First-principles data

Within HSE06, H interstitial near the amorphous HfO$_{2}$/amorphous SiO$_{2}$ interface (4.0 Å into the amorphous HfO2 from interface 1, bonded to 1 O at charge +2, bonded to 3 Hf at charge -1) (remark: one site in one model; its depth differs with its charge; this method missed its lab check) is found to have a defect level (+1/-1) above E$_{V}$ of a-HfO$_{2}$ of 3.95 eV, a separation between the amorphous HfO$_{2}$ conduction-band edge and the +1/-1 trap level, E$_{C}$ − E$_{t}$ of 1.61 eV, a defect level (+1/-1) above E$_{V}$ of a-SiO$_{2}$ of 4.71 eV and a separation between the amorphous SiO$_{2}$ conduction-band edge and the +1/-1 trap level, E$_{C}$ − E$_{t}$ of 2.76 eV.